Computed values

With r²SCAN, we obtain for Au10Ag2Ca [Fmmm] an interband imaginary permittivity ε″ at 0.5 eV of 114, an interband imaginary permittivity ε″ at 0.75 eV of 63, an interband imaginary permittivity ε″ at 1 eV of 42, an interband imaginary permittivity ε″ at 1.25 eV of 23, an interband imaginary permittivity ε″ at 1.5 eV of 15 and an interband imaginary permittivity ε″ at 2 eV of 7.6.
Calculations on Co6RhPt [P-6m2] with r²SCAN yield an intraband plasma frequency of 5.56 eV, a r.m.s. Fermi speed of 4.08 ×10⁵ m/s, a bulk resistivity × electron mean free path of 8.72 ×10⁻¹⁶ Ω m², a ħω_p,min of 5.40 eV, a highest plasma frequency ω_p in any direction of 5.86 eV and a ρλ product along the best axis of 6.33 ×10⁻¹⁶ Ω m².
With r2SCAN+rVV10, we obtain for ScSe2I2 [P-1] a principal EFG component V_zz at the Sc site of 0.60 ×10²¹ V/m², a scandium electric field gradient (EFG) asymmetry parameter of 0.35, a magnitude of e²qQ/h at the Sc site of 3.20 MHz and a highest pure quadrupole resonance frequency of scandium of 0.678 MHz.
Calculations on WP2O8 [P-3m1] with r2SCAN+rVV10 yield an elastic constant C11 of 295 GPa, an elastic constant C12 of 98.2 GPa, an elastic constant C13 of 44.3 GPa, an elastic constant C33 of 67.8 GPa, an elastic constant C44 of 62.1 GPa and an elastic constant C14 of -16.0 GPa.
Calculations on Mo2W3Nb2 [C2/m] with r²SCAN yield an interband imaginary permittivity ε″ at 0.5 eV of 45, an interband imaginary permittivity ε″ at 0.75 eV of 33, an interband imaginary permittivity ε″ at 1 eV of 37, an interband imaginary permittivity ε″ at 1.25 eV of 35, an interband imaginary permittivity ε″ at 1.5 eV of 30 and an interband imaginary permittivity ε″ at 2 eV of 25.
With r²SCAN, we obtain for Y3Mg3PtZn2 [P-62m] (remark: metallic, and in good metals electrons carry most of the heat) a B/G of 2.49, a longitudinal wave velocity of 4.29 km/s, a speed of sound (transverse waves) of 2.19 km/s, a Debye-averaged speed of sound of 2.46 km/s, a Debye temperature of 260 K and a theoretical minimum κ_L of 0.61 W/(m·K).
Calculations on Rb3Ba2PaO6 [C2/m] with r²SCAN yield a shortest Pa–O bond length of 2.21 Å, a shortest Ba–O bond length of 2.71 Å and a shortest Rb–O bond length of 2.88 Å.
With r²SCAN, we obtain for bertrandite (Be4Si2O9H2) a mean Bader charge on beryllium atoms of 1.77 e, a mean Bader charge on hydrogen atoms of 0.60 e, a mean Bader charge on silicon atoms of 3.34 e and a mean Bader charge on oxygen atoms of -1.66 e.
Calculations on La5Al2Ge2 [Cmce] with r²SCAN yield a principal EFG component V_zz at the Al site of -1.23 ×10²¹ V/m², an aluminum electric field gradient (EFG) asymmetry parameter of 0.80, a magnitude of e²qQ/h at the Al site of 4.37 MHz, a highest pure quadrupole resonance frequency of aluminum of 1.19 MHz, a principal EFG component V_zz at the Ge site of 3.88 ×10²¹ V/m² and a germanium electric field gradient (EFG) asymmetry parameter of 0.22.
With r2SCAN+rVV10, we obtain for Pd3La4Sb8 [P-4m2] a hyperbolic window width of 0.00 eV and an average interband ε₂ between 800 and 2500 nm of 32.
With r²SCAN, we obtain for Pt8NiFe2 [C2/m] a site-resolved magnetic moment (Fe) of 3.45 μ_B and a site-resolved magnetic moment (Ni) of 1.02 μ_B.
With r²SCAN, we obtain for MgMnN2 [R-3m] an occupation n_3d per Mn atom of 5.0, a barycentre of the filled part of the Mn 3d band referenced to the valence band edge E_v of -3.51 eV, an occupation n_2p per N atom of 4.5 and a barycentre of the filled part of the N 2p band referenced to the valence band edge E_v of -3.42 eV.
With r2SCAN+rVV10, we obtain for SnAs2Te4 [R-3m] a ΔH_f of -0.06 eV/atom.
Calculations on Ag2Mg13 [P-1] with r²SCAN yield a mean Bader charge on magnesium atoms of 0.48 e and a mean Bader charge on silver atoms of -3.12 e.
With r²SCAN, we obtain for PtNa4O4 [C2/m] a volume per atom of 13.3 A^3/atom.
Calculations on NiPr2BaO5 [Immm] with r2SCAN+U yield an occupation n_2p per O atom of 5.0 and a barycentre of the filled part of the O 2p band referenced to the valence band edge E_v of -2.07 eV.